Calculated properties

According to r²SCAN, Zn2SeS (P-4m2) has a ρ of 4.76 g cm⁻³, a formation energy with respect to competing phases of 10 meV per atom and an E_coh of 3.01 eV atom⁻¹.